Computed values

## diffusion of the Si self-interstitial along the coincidence interface of Si-terminated CoSi2(111) with two sheets of graphene, matched at 3:7 surface cells, rotated by 10.9°, graphene strained by 0.1% and 0.1%
rev-vdW-DF2 results
remark: the same calculation in r2SCAN missed its lab check; an idealized interface; the defect's lowest form includes an antisite, and might come apart
point-defect segregation energy from bulk CoSi$_{2}$ (negative if exothermic): -1.44 eV